Simulation summary

chalcopyrite cadmium silicon arsenide, Si 2p XPS peak, reference: silicon, in space group 227 | r²SCAN | binding energy from the valence band top 99.91 eV | binding energy shift 1.12 eV | initial state part of the shift 1.19 eV | screening part of the shift -0.06 eV
Gd2O4Sr (space group Pnma, #62), Sr 3d XPS peak, reference: strontium, in space group 225 | r²SCAN | binding energy from the valence band top 131.43 eV | binding energy shift -2.77 eV | initial state part of the shift -4.28 eV | screening part of the shift 1.51 eV